Calculated properties

Formula & Symmetry & Functional & C_abs/V of a small sphere in water (400–700 nm) [μm²/μm³] & C_abs/V of a small sphere in water (700–1350 nm) [μm²/μm³] \\
\hline
Ta₂Nb₈Rh & C2/m, No. 12 & r²SCAN & 13 & 3.1 \\